β-Al0.25In0.25Ga1.5O3/β-Al1.5In0.25Ga0.25O3 interface, pseudomorphic on β-Al0.5In0.25Ga1.25O3(−201); a dielectric-dependent hybrid with spin–orbit coupling (remark: this method failed a lab check: barrier for holes); valence band step from β-Al1.5In0.25Ga0.25O3 to β-Al0.25In0.25Ga1.5O3: 0.308 eV
Al0.625Ga0.375N/AlN on Al0.625Ga0.375N(0001); HSE06 with spin–orbit coupling (remark: this method failed a lab check: barrier for holes); valence band step from AlN to Al0.625Ga0.375N: 0.194 eV
GaN/Al0.8125Ga0.1875N on GaN(0001); HSE06 with spin–orbit coupling (remark: this method failed a lab check: barrier for holes); valence band step from Al0.8125Ga0.1875N to GaN: 0.426 eV
GaN/Al0.625Ga0.375N interface, pseudomorphic on GaN(0001); HSE06 with spin–orbit coupling (remark: this method failed a lab check: barrier for holes); valence band step from Al0.625Ga0.375N to GaN: 0.369 eV